{"compound": "corundum (alumina)", "system": "Y_Al–v_Al center, charge 0, spin 1/2, about C1 symmetry, nucleus: Al with 6 O at 1.86 to 1.97 Å, part of the defect, 3.64 Å from the atom with the most spin", "method": "r2SCAN on HSE06 geometries", "remark": "a lower, rearranged state exists", "quadrupole coupling eQVzz/h of ²⁷Al [MHz]": 4.83, "net spin on the atom (in its Voronoi cell) [electrons]": 0.000}